Formula, Symmetry, Method, Remark, Energy of mixing from NiAuTe4 and NiCuTe4 in the P2/m structure [meV/atom]
AuCuNi2Te8, No. 12, LDA, doubtful: it includes the strain energy of another functional's geometry, -2.794